DFT results

Calculations on Se substituting for As (site 4 of 4) in Ga3Al2As4Sb (R3m) (25% Se) with rev-vdW-DF2 yield a calculated gap between filled and empty levels of 0.000 eV. Calculations on substitutional Bi on the Zn site in ZnGeN2 (P3m1, no. 156) (11.1% Bi substitution) with PBE+D3(BJ) yield a calculated gap between filled and empty levels of 0.000 eV. With HSE06, we obtain for the neutral O vacancy (site 1 of 3) in TiSi3O8 (Cmmm, no. 65) (24-atom supercell) a calculated gap between filled and empty levels of 2.021 eV. With optB86b-vdW, we obtain for P substituting for S (next to 3 Ti) in TiSnS4 (P-3m1) (under -1.2% of biaxial strain in the (0001) plane, 1 in 16) a calculated gap between filled and empty levels of 0.000 eV. With PBE+D3(BJ), we obtain for substitutional Ag on the Cd site in wurtzite CdO (25% Ag-doped, under -1% (0001) epitaxial strain) a calculated gap between filled and empty levels of 0.000 eV. With PBEsol, we obtain for substitutional I on the Te site (site 4 of 5) in As3SbSeTe5 (P1, no. 1) (substitution level 1/15) a calculated gap between filled and empty levels of 0.000 eV. With LDA, we obtain for Al substituting for Hg in CdHgSe2 (P-4m2) (under +0.5% of biaxial strain in the (001) plane, 25% Al) a calculated gap between filled and empty levels of 0.000 eV. With HSE06, we obtain for a neutral Te vacancy (site 3 of 5) in a sheet of Bi2Sb2SeTe5 (20-atom cell) (remark: doubtful: the step to a band edge, which was taken from another method's bands, may not hold here) a calculated gap between filled and empty levels of 0.019 eV. Calculations on the neutral Sb vacancy (next to 4 Al) in GaAl2Sb3 (P3m1, no. 156) (24-atom supercell) with PBE yield a calculated gap between filled and empty levels of 0.000 eV. Calculations on CaGe2 (P-3m1) with PBE yield a calculated gap between filled and empty levels of 0.000 eV. With r2SCAN, we obtain for Cd3Ag2Hg10Te15 (P1, no. 1) (distant dopant pair) a calculated gap between filled and empty levels of 0.000 eV. Calculations on substitutional In on the Zn site (site 2 of 2) in 4H-ZnS (6.25% In substitution) with HSE06 yield a calculated gap between filled and empty levels of 0.000 eV. With HSE06, we obtain for TaNb2N3 (R32) (under -1% of biaxial strain in the (0001) plane) a calculated gap between filled and empty levels of 0.143 eV. With r²SCAN+D3(BJ), we obtain for substitutional Sn on the Mo site (next to 3 S and 3 Se) in Mo2SSe3 (P-3m1, no. 164) (substitution level 1/12) (remark: doubtful: the moment doesn't fit the electron count, so bands are partly filled on this k-mesh) a calculated gap between filled and empty levels of 0.000 eV. Calculations on the neutral Ge vacancy (next to 1 Ge and 3 Si) in Ge2Si3 (Cm, no. 8) (30-atom supercell) with GFN1-xTB (tight binding) yield a calculated gap between filled and empty levels of 0.000 eV. With PBE0@PBE, we obtain for the neutral Y vacancy in YGaAl2N4 (P-42m, no. 111) (32-atom supercell) a calculated gap between filled and empty levels of 1.840 eV, a net spin moment of the cell of 3 μB and a largest spin moment on one atom of 0.234 μB.